Simulation summary

| Formula | Space group | System | Method | Result |
|---|---|---|---|---|
| Cs2Sn3Sb2S10 | P2_1/c | T = 300 K | r2SCAN+rVV10 | median free path (heat carriers) 21 nm; median speed (heat carriers) 1.5 km/s; median lifetime (heat carriers) 12 ps |
| HfTi3N4 | Cmmm | - | DFT (r2SCAN) | mean phonon frequency (Hf) 156 cm-1; mean phonon frequency (Ti) 235 cm-1; mean phonon frequency (N) 521 cm-1 |
| K3GeO3(NH2) | P-1 | - | DFT (r2SCAN) | rms displacement at 298 K (K, a) 0.138 Å; rms displacement at 298 K (K, b) 0.136 Å; rms displacement at 298 K (K, c) 0.126 Å; rms displacement at 298 K (Ge, a) 0.097 Å; rms displacement at 298 K (Ge, b) 0.101 Å; rms displacement at 298 K (Ge, c) 0.098 Å |
| CaCo2Si2 | I4/mmm | - | DFT (r2SCAN) | plasma energy 4.1 eV; root mean square Fermi speed 0.56 ×10⁶ m/s; coupling weighted logarithmic mean phonon energy 27 meV; coupling weighted root mean square phonon energy 32 meV; lambda times mean square phonon energy 180 meV²; phonon energy below which half of lambda lies 27 meV |